Computed values

[r²SCAN] O7Ti2Tl2 (Fd-3m, no. 227): shear modulus = 41 GPa, Young's modulus = 114 GPa
[r²SCAN] Co3Ge2Si (P1): shear modulus = 99 GPa, Young's modulus = 254 GPa
[PBEsol] Ti6Al7 (R-3m): shear modulus = 94 GPa, Young's modulus = 223 GPa
[r²SCAN] La2NiZn (P21/m, no. 11): shear modulus = 11 GPa, Young's modulus = 29 GPa